[r²SCAN on r²SCAN+rVV10 geometries] Si(100)-(2×1), with one NH2 and one H on each dimer, and every NH2 on the same side of the row, intact adsorbed InMe3, coverage 0.85 per nm²: shift of the vacuum level by the adsorbate (relative to the adsorbate-free surface) = 0.66 eV
[ωB97M-V//PBE0-D3(BJ)] gas-phase reaction BCl2(Me-amd) → BCl(Me-amd) + Cl, Me-amd: N,N'-dimethylacetamidinato (remark: not checked against measurements): bond dissociation enthalpy at 298 K = 437.1 kJ/mol, Gibbs energy of reaction at 298 K and 1 bar = 396 kJ/mol, Gibbs energy of reaction at 500 K and 1 bar = 366 kJ/mol, Gibbs energy of reaction at 700 K and 1 bar = 336 kJ/mol
[ωB97X-D3(BJ)] the gas-phase reaction HCl + SiH3OSiOSiH3 → SiHCl(OSiH3)2, second reactant: a molecular model of a twofold Si, which is a silylene; surface modeled: silica: reaction entropy at 298 K and 1 bar = -141.6 J/(mol K), zero-point contribution to the reaction enthalpy = 12.6 kJ/mol
[HSE06] ordered Hf0.5Zr0.5O2 in Pc, substitutional Si impurity at the Hf site, polar orthorhombic phase, Hf and Zr in alternate (001) planes, charge +1, spin 1/2, about C1 symmetry, nucleus: O with 1 Hf at 2.04 Å, 1 Zr at 2.14 Å and 1 O at 2.31 Å, with the most spin: isotropic ¹⁷O hyperfine coupling a = -43.7 MHz, axial ¹⁷O hyperfine coupling b (A∥ = a + 2b) = -111 MHz, quadrupole coupling eQVzz/h of ¹⁷O = -12.1 MHz, field-gradient asymmetry η = 0.30, net spin on the atom (in its Voronoi cell) = 0.722 electrons, net s spin on the atom (in its PAW sphere) = 0.011 electrons